At the HSE06 level, NaLi2Nb3N6 (C2/m) shows a calculated min. direct gap of 2.09 eV and a calculated electronic band gap E_g with SOC included of 1.85 eV.

According to r²SCAN+SOC, PbFCl-type strontium bromide fluoride has a SOC-corrected r2SCAN band gap of 5.69 eV.

At the r2SCAN level, CeAsSe (#62) shows an electron occupation of the 5d subshell per cerium atom of 1.9, an electron occupation of the 4f subshell per cerium atom of 1.2, an E_F-referenced center of mass of the occupied Ce 4f partial DOS of -0.41 eV, an electron occupation of the 4s subshell per arsenic atom of 1.6, an E_F-referenced center of mass of the occupied As 4s partial DOS of -10.83 eV and an electron occupation of the 4p subshell per arsenic atom of 3.4.

According to r2SCAN, Y2Mn3RuSi4 (#115) has a modulus of elasticity in shear of 81.0 GPa, an elastic modulus of 197 GPa, a Poisson ratio of 0.22, a ρ of 5.58 g cm⁻³, a bulk modulus of 116 GPa and a universal anisotropy index (5G_V/G_R + K_V/K_R − 6) of 0.06.

At the r²SCAN+rVV10 level, Rb3Bi3ZrS8 (#166) shows a ΔE_hull of 4 meV per atom, a cohesive energy of 3.83 eV/atom, a ρ of 4.68 g cm⁻³ and a formation enthalpy with spin-orbit coupling of -1.045 eV/atom.

At the r2SCAN level, BaHg2 (P6/mmm) shows a modulus of elasticity in shear of 6.1 GPa, an elastic modulus of 16.9 GPa, a Poisson ratio of 0.39, a ρ of 9.24 g cm⁻³, a bulk modulus of 20.6 GPa and a universal anisotropy index (5G_V/G_R + K_V/K_R − 6) of 1.6.

According to HSE06, Rb2MgNp3O12 (#166) has a calculated energy gap of 2.88 eV.

According to r²SCAN+U, Cs2RbMo3F12 (#166) has an avg. Bader charge (Cs) of 0.95 e, an avg. Bader charge (Rb) of 0.92 e, an avg. Bader charge (Mo) of 2.18 e and an avg. Bader charge (F) of -0.78 e.

According to r2SCAN, Sr3Rh2Zn3 (#62) has a volume per atom of 23.9 A^3/atom.

According to r2SCAN, Sr2Ag4Zn3Ga (P-4m2) has a magnitude of C_Q(Ga) of 7.87 MHz and a highest zero-field quadrupole resonance frequency of the Ga nuclei of 3.93 MHz.

According to r2SCAN, Mg4Ag5In (P4/mmm) has a ρλ figure of merit along the worst transport axis of 14.4 ×10⁻¹⁶ Ω m².

According to r2SCAN, Ca2MgIrO6 (P21/c) has a magnitude of C_Q(Mg) of 1.53 MHz and a highest zero-field quadrupole resonance frequency of the Mg nuclei of 0.427 MHz.

At the r2SCAN level, Ta5VW6 (#71) shows a B_0 of 255 GPa.

At the r2SCAN level, Ni5Ge3 (#65) shows an optical reflectivity R at 450 nm of 44 %, an optical reflectivity R at 550 nm of 49 %, an optical reflectivity R at 633 nm of 53 % and an optical reflectivity R at 650 nm of 54 %.

According to r²SCAN+rVV10, PdBiSb (#31) has an absorption cross section per unit volume of a small sphere in water from 400 to 700 nm of 12 μm²/μm³ and an absorption cross section per unit volume of a small sphere in water from 700 to 1350 nm of 4.1 μm²/μm³.

According to r²SCAN+U, Cu2Mg(PO4)2 (#5) has a volume per atom of 10.9 A^3/atom.